Computed values

With DFT (LDA), we obtain for Na2TlPTe4 (I-42m) (remark: doubtful: it relaxed to a cell whose proportions differ from the given one's by over 8%) a hole effective mass m<sub>h</sub>* harmonically averaged over directions of 0.492 m_0.

Calculations on Be<sub>3</sub>ZnS<sub>3</sub>Te (Pm, No. 6) with MACE-MPA-0 (machine-learned potential) yield a bulk modulus B<sub>0</sub> of 61 GPa.